Calculated properties

r²SCAN+rVV10//rev-vdW-DF2 run on elementary step CH3CH(CH3)O* → CH3C(CH3)O* + H* at the N/Ti-terminated (100) surface of TiN (remark: not checked against measurements) finished: reaction energy relative to isolated adsorbed species, without coadsorbate interactions = 1.14 eV
rev-vdW-DF2//r²SCAN+rVV10 run on amorphous HfO2 with 6.7 OH/nm², reaction O-H* + O-Hf(C5H5)(NMe2)2* → (O)2Hf(C5H5)(NMe2)* + HNMe2 (later ligand exchange; following O-H* + HfCp(NMe2)3 → O-Hf(C5H5)(NMe2)2* + HNMe2; the grafted Hf is bonded to one O and one OH of the surface), cell cross-section 1.19 nm² parallel to the surface (remark: not checked against measurements; includes a rearrangement after desorption; one patch of a glass that a learned potential made) finished: energy cost of desorbing the gaseous product from the surface = -0.29 eV
r²SCAN ΔSCF on r²SCAN+rVV10 geometries run on α-cristobalite SiO2(101) with 4.9 single silanols per nm², O atom (in C6H20HfN3O3Sn; bonded to H and Hf; one of 2 alike) of the adsorbed product of the step Hf-O-H* + Sn(NMe2)4 → Hf-O-Sn(NMe2)3* + HNMe2 (earlier: HfCl4 binds at O-H and loses Cl as HCl, then H2O replaces the grafted group's Cl with OH, releasing HCl (three times)), coverage 0.61 per nm² (remark: its lab check passed, but had no case like this; the product may have lower forms) finished: O 1s XPS binding energy referred to the vacuum level of the surface before adsorption and calibrated to a single measured peak = 537.41 eV, O 1s chemical shift referenced to the substrate's own O 1s line = -0.57 eV, O 1s XPS shift due to initial-state effects, measured from the substrate's own peak = -0.51 eV, relaxation contribution to the O 1s chemical shift with respect to the substrate peak = -0.06 eV
r²SCAN+rVV10 run on wurtzite-phase ZnO(0001) hydroxylated to a coverage of 5.6 bridge-bonded OH per nm², cell footprint 1.08 nm² (remark: the polar slab has an unscreened field) finished: slab E_HOMO (vacuum level = 0) = -4.23 eV, lowest unoccupied level of the slab relative to vacuum = -2.67 eV
scalar-relativistic Hartree-Fock run on an isolated pair of neutral Sn and La atoms, lowest electronic state found, relative to the separate atoms (remark: not checked against measurements) finished: pair potential V(r) at r = 1.4 Å = 71.51 eV, pair potential V(r) at r = 1.5 Å = 50.63 eV, pair potential V(r) at r = 1.6 Å = 35.78 eV, pair potential V(r) at r = 1.8 Å = 17.41 eV, pair potential V(r) at r = 2 Å = 8.174 eV, pair potential V(r) at r = 2.2 Å = 3.588 eV
r²SCAN+rVV10 run on freestanding Ga2O3 membrane with (100) faces and 6 cation layers, taken from the β polymorph (C2/m), indexed on a 12.2 × 3.0 × 5.8 Å cell, 2×1 cell, with 2 × (O replaced by NH) on each face per 35 Å² cell (remark: not checked against measurements) finished: average bond distance in metal layer 1 counting inward from the surface (mean of top and bottom) = 1.940 Å, average bond distance in metal layer 2 counting inward from the surface (mean of top and bottom) = 1.929 Å, average bond distance in metal layer 3 counting inward from the surface (mean of top and bottom) = 1.931 Å
r²SCAN + T-matrix and Boltzmann transport run on zincblende Ge0.5Si0.5 [No. 216], Fe incorporated on the Ge sublattice, ordered cell, defect charge -1, 1 unpaired spin, no phonon scattering by free carriers (remark: this method missed its lab check on dopants that give free carriers; leaves out scattering by the defect's spin or reorientation; rough, as its electronic state depends on the k-points; the real, disordered material conducts heat much less well) finished: defect concentration giving Δκ_L/κ_L,0 = −10% at room temperature = 5.1e+17 cm⁻³, defect concentration giving Δκ_L/κ_L,0 = −50% at room temperature = 1.6e+19 cm⁻³
rev-vdW-DF2//r²SCAN+rVV10 run on a-Si2N2O with mixed termination (1.7 NH2 + 3.4 OH + 3.4 NH per nm²), reaction N-H* + PH3 → N-PH2* + H2, cell footprint 1.18 nm² (remark: r2SCAN+rVV10 missed its lab check on barriers; its edge-sharing tetrahedra may be unusually reactive; one patch of a glass that a learned potential made; the slab has a lower form) finished: activation barrier from the adsorbed state = 2.21 eV, ΔE‡ relative to the separated reactants = 1.90 eV
transition-state theory on r²SCAN+rVV10 with PBEsol's prefactor run on individual Ir adatom on the (110) face of iridium (remark: this method missed its lab check on barriers; the program warned about an electronic state; the slab's magnetism may be an artefact) finished: Γ_hop per path in the easiest direction at 25 °C = 1.1e-06 s⁻¹, Γ_hop per path in the easiest direction at 100 °C = 0.0046 s⁻¹, Γ_hop per path in the easiest direction at 250 °C = 59 s⁻¹, Γ_hop per path in the easiest direction at 400 °C = 11000 s⁻¹
rev-vdW-DF2 run on reaction MoCp(CO)3* → MoCp(CO)2* + CO* on Mo(110) finished: transition-state Mo–C bond length for the bond being broken = 2.69 Å, ν‡ (magnitude of the imaginary frequency, fixed slab) = 84 cm^-1, net Bader charge on the adsorbate in the activated complex = -2.61 e, ZPE difference between transition state and initial state = -0.03 eV
DFT (r2SCAN) run on wurtzite GaN alloyed with Li and Si at 2.08% and 4.17% of the cation sites, respectively, stress-free, Ga45Si2LiN48 SQS supercell, one configuration (remark: not checked against measurements) finished: a lattice parameter = 3.174 Å, c = 5.167 Å
DFT (r2SCAN) run on TiAl3 [I4/mmm], interstitial B, most stable site, B next to 5 Al and 1 Ti finished: Bader charge on B = -3.23 e, B Bader volume = 21.3 Å³
HSE06 on r²SCAN+rVV10 geometries run on m-phase HfO2 (P21/c) containing lutetium at 3.12% and niobium at 3.12% of all cations, stress-free, Hf30LuNbO64 SQS supercell, one configuration (remark: not checked against measurements) finished: HOMO energy relative to the polar Pca2_1 phase, anion-aligned = 0.03 eV, conduction band minimum relative to that of the polar Pca21 phase (aligned at the anions) = -0.07 eV
DFT (r2SCAN) run on amorphous multicomponent oxide with In, Ga and Zn cations in a mole ratio of 5:1:3, O atom (bonded to 2 In and 2 Zn; 2.83 Å from the defect) at an O vacancy holding two H (charge +2; as one H on metal and a hydroxyl; the missing O was bonded to 3 In and 1 Ga; nearest metals Ga at 1.8 Å, In at 2.3 Å, In at 2.3 Å, In at 2.3 Å and In at 3.5 Å) (remark: such values missed their lab check; a learned potential made the glass) finished: ¹⁷O QCC (C_Q) = 2.64 MHz, η (EFG) = 0.89
r²SCAN ΔSCF on r²SCAN+rVV10 geometries run on clean W(110) surface, C atom (bonded to 3 H and C) of intact adsorbed EtSH, 0.88 nm⁻² coverage (remark: not checked against measurements; at best metastable, as a reacted form is lower) finished: initial-state part of the C 1s shift (relative to C bonded to 3 H and C in gaseous EtSH, after adding the adsorbate-free surface's work function) = 1.25 eV
rev-vdW-DF2 run on CH3C(N)NCO/Cu(111) adsorption system finished: shortest N–Cu bond length between adsorbate and surface = 1.94 Å, carbon–hydrogen bond length in the adsorbate = 1.10 Å, d_C–C of the adsorbed species = 1.50 Å, longest C–N bond in the adsorbed species = 1.40 Å, carbon–oxygen bond length in the adsorbate = 1.17 Å
RPBE//r²SCAN+rVV10 run on fluorinated anatase TiO2(101), with 5.2 terminal F and 5.2 bridging F per nm², etch step *TiF2 + *O + HF(g) + H2O(g) → *TiF2-F + *O-H + H2O(g) (HF splitting its H-F bond over TiF2 and O, with H2O as the proton's relay), simulation cell with a 1.16 nm² cross-section parallel to the surface (remark: not checked against measurements) finished: total adsorption energy of both molecules before reaction, negative if bound = 0.01 eV, overall reaction energy, separated reactants to separated products = 1.29 eV
PBE0-D3(BJ) run on gas-phase reaction SiMe2Cl2 → SiMeCl2 + Me finished: Si-L bond length in the reactant (L = leaving ligand, bound through C) = 1.850 Å, total Wiberg-Mayer bond order to the leaving ligand = 0.89, relaxed force constant (1/compliance constant) of the scissile bond = 305 N/m, QTAIM charge of the leaving ligand in the reactant = -0.67 e, vertical electronic dissociation energy (unrelaxed fragments) = 425 kJ mol⁻¹
r²SCAN+rVV10 run on clean alpha-Al2O3 (0001), band of the Hf-Cl stretch of Cl bonded to Hf (one mode per cell) at the reacting site after the step HfCl4 → HfCl3* + Cl*, cell covering 1.4 square nanometres (remark: not checked against measurements; the product may have lower forms; less sure, as it couples to atoms that were held) finished: IR intensity per cell with the field normal to the surface = 16 km/mol
CCSD(T)//ωB97X-D3(BJ) run on the gas-phase dissociative ionization e⁻ + tBuNHNH2 → NHtBu + NH2⁺ + 2 e⁻, parent molecule: tert-butylhydrazine finished: thermochemical threshold E_th(0 K) = 13.80 eV
LAK on r²SCAN geometries run on amorphous multicomponent oxide with In, Ga and Zn cations in a mole ratio of 1:2:1, O atom (bonded to 1 In and 2 Ga; 2.51 Å from the defect) at interstitial H (charge -1; as H on metal; nearest metals In at 1.8 Å, Ga at 2.2 Å, Ga at 2.7 Å, Zn at 3.1 Å and In at 3.1 Å) (remark: such values missed their lab check; a learned potential made the glass; usually not the lowest form at this charge) finished: ¹⁷O QCC (C_Q) = 4.24 MHz
HSE06 on r²SCAN geometries run on amorphous multicomponent oxide with In, Ga and Zn cations in a mole ratio of 1:1:4, In atom (bonded to 5 O at 2.07 to 2.21 Å), pristine, quenched model 2 (remark: such values missed their lab check, which had only other elements; a learned potential made the glass) finished: ¹¹⁵In NQCC (C_Q) = -235 MHz
r²SCAN-D4//ωB97X-D3(BJ) run on the reactant complex of the gas-phase addition WO2Cl2 + N2H4 → WO(NH2NH)(OH)Cl2, singlet (remark: not checked against measurements) finished: ΔH(298 K) relative to separated reactants = -100.8 kJ mol⁻¹
DFT-PBEsol run on bixbyite indium sesquioxide, Mg incorporated on the In sublattice, In position of site symmetry C2, defect charge +1 finished: on-site force constant of Mg along the softest direction = 7.4 eV/Å², Mg self-force constant in the principal direction of intermediate stiffness = 10.8 eV/Å², on-site force constant of Mg along the stiffest direction = 11.6 eV/Å²
ωB97M-V//r²SCAN+rVV10 run on amorphous WO3 with 4.1 × 10¹⁴ OH/cm² (model of W native oxide), reaction O-H* + Hf(MeCp)2Me(OMe) → O-Hf(MeCp)2Me* + MeOH (Hf(MeCp)2Me(OMe) = methoxo(methyl)bis(methylcyclopentadienyl)hafnium), cell footprint 1.46 nm² (remark: not checked against measurements; one patch of a glass that a learned potential made) finished: E(adsorbed products) − E(separated reactants) = -1.60 eV, overall reaction energy, separated reactants to separated products = -0.96 eV, reaction energy for desorption of the gaseous product = 0.64 eV
HSE06-D3//r²SCAN+rVV10 run on Sn(NMe2)4 adsorbed on bare Ge(100), with buckled dimers (p(2×2)), coverage 0.78 per nm², reacted: split into SnC6H18N3 (on Ge) and C2H6N (on Ge), 1 Sn-N bond opened (remark: the same calculation in r2SCAN+rVV10 missed its lab check; other products may be lower) finished: reactive chemisorption energy, gas-phase reference (negative = exothermic) = -4.46 eV
PBEsol on rescaled r²SCAN geometries run on TiSi2 [Fddd], interstitial C, most stable site, C next to 4 Si, C taken from CH4 with release of H2 (remark: not checked against measurements) finished: energy of solution ΔE_sol (ZPE not included) = 3.21 eV, dissolution energy with r2SCAN zero-point correction = 2.64 eV
ωB97M-V//ωB97X-D3(BJ) run on cleavage of the AuCl–NH3 bond in gas-phase AuCl(NH3) (remark: not checked against measurements) finished: bond dissociation energy at 0 K = 1.91 eV
HSE06//r²SCAN+rVV10 run on β-Si3N4(0001) with 6.0 F and 6.0 NH per nm², after replacing 4.0 N per nm² by 3 F each, reaction N(surface) + 3/2 F2(g) → 3 F(surface) + 1/2 N2(g), 1.50 nm² cell (remark: not checked against measurements; a rebuilt layer, which a real surface needn't reach) finished: ΔE_r averaged over coverage from 0 to this value = -10.32 eV
HISS run on wurtzite GaN [P63mc], Mn on Ga's site next to a vacancy of Ga, net spin 4 μB at charge +1 and 5 μB at charge 0 (remark: a lower electronic state was found; the spin is unsure; from an extrapolated curve; such barriers missed their lab check, and real ones can be far lower) finished: classical barrier to electron trapping by the defect in charge state +1, from configuration-coordinate curves = 1.52 eV, classical barrier to hole trapping by the defect in charge state 0, from configuration-coordinate curves = 0.03 eV
DFT (r2SCAN) run on amorphous multicomponent oxide with In, Ga and Zn cations in a mole ratio of 5:1:6, O atom (bonded to 2 In and 1 Zn; 2.36 Å from the defect) at an O vacancy (charge 0; the missing O was bonded to 3 In; nearest metals In at 1.3 Å, In at 2.2 Å, In at 3.0 Å, Zn at 3.3 Å and In at 3.3 Å) (remark: such values missed their lab check; a learned potential made the glass; includes a lasting rearrangement of the glass) finished: ¹⁷O QCC (C_Q) = 4.97 MHz, η (EFG) = 0.56
r²SCAN+rVV10 run on unsupported (110) nanosheet comprising 8 cationic layers of orthorhombic Pca21-ZrO2, polar axis: c, adsorbate: O as peroxide, atoms added per face per cell: 1, cell area: 37 Å² (remark: not checked against measurements) finished: average metal–oxygen bond distance for surface O bonded to 3 cations = 2.14 Å, mean net Bader charge of surface O coordinated to 3 metal atoms = -1.31 e, mean bond length of peroxide O bound to 2 cations (at the surface) = 2.23 Å, mean Bader charge of peroxide O bound to 2 cations (at the surface) = -0.69 e